According to LDA (VWN), Mo₂SSe₂Te (P3m1, no. 156) (P3m1 order with 4% unlike pairs) (remark: doubtful: it includes the strain energy of another functional's geometry) has an energy relative to the P3m1 order with 31% unlike pairs of -2.250 meV/atom.